formula, system, functional, remark, reaction barrier measured from the adsorbed reactant [eV]
breakdown of Mo(C2H4)F4 already adsorbed on molybdenum (110) into MoF4* and C2H4*, -, r2SCAN+rVV10//rev-vdW-DF2, the same calculation in rev-vdW-DF2 missed its lab check; the saddle has no imaginary mode on a rigid slab, 0.69
the reaction chd* → cyclo[CH2CHCHCHCHCH]* + H* on Ru(0001) precovered with 9.8 O per nm², "1.02 nm² cell, chd: 1,3-cyclohexadiene", rev-vdW-DF2, "this method missed its lab check on clean surfaces' barriers; the layer rearranges into a higher form than its reference, and a lower one may exist", 0.32
surface reaction CCCHO_ads → CCCO_ads + H_ads on single-crystal Rh(211), -, r2SCAN+rVV10//rev-vdW-DF2, the same calculation in rev-vdW-DF2 missed its lab check; the slab's lower magnetic state isn't used, 0.47